First-principles data

r2SCAN meta-GGA gives a gold dopant on a silver site ($\mathrm{Au_{Ag}}$) in AgCu$_{5}$Zn$_{4}$ [P4/mmm] (1 in 4) a relative variation of the volume per atom of 0.052 %.

r2SCAN meta-GGA predicts that a cadmium dopant on a copper site ($\mathrm{Cd_{Cu}}$) (next to 4 Cu, 2 Fe and 8 Hf) in Hf$_{4}$FeCu$_{3}$ [Pmmm] (1 in 12) has a relative variation of the volume per atom of 1.731 %.

r2SCAN meta-GGA predicts that Li substituting for Pt in Pt2B [P63/mmc] (25% Li) (remark: doubtful) has a relative variation of the volume per atom of 1.612 %.

HSE06 hybrid DFT gives a rhenium dopant on a germanium site ($\mathrm{Re_{Ge}}$) in Ge$_{2}$N$_{2}$O [Cmc2$_{1}$] (25% Re) a relative variation of the volume per atom of 2.037 %.

r2SCAN meta-GGA predicts that a bromine dopant on a selenium site ($\mathrm{Br_{Se}}$) (site 2 of 2) in ScInSe$_{2}$ [R3m] (1 in 14) (remark: doubtful) has a relative variation of the volume per atom of 4.546 %.